DFT results

Formula  Symmetry  Method  K_0 [GPa]
Sc2Pd  Fd-3m, cubic  r²SCAN  95
Ca3Mg2Pt3In  Amm2  r²SCAN  72
MgZnSnSe4  I-4  r²SCAN+rVV10  37
ZrPd6Au  P4/mmm, tetragonal  r²SCAN  179